Crystal & System & Functional & Remark & Energy of the proposed path's top less that on the clean surface, both relative to the gas [eV] \\
\hline
splitting of Zn(C$_2$H$_5$)$_2$* into Zn(C$_2$H$_5$)* and C$_2$H$_5$* on the (0001) face of ruthenium with preadsorbed chlorine at 5.9 × 10¹⁴ cm⁻² & surface cell area 1.02 nm² & optB88-vdW//rev-vdW-DF2 & the same calculation in rev-vdW-DF2 missed its lab check on clean surfaces' barriers; no saddle was found on the path; the clean surface's value is doubtful & 0.11 \\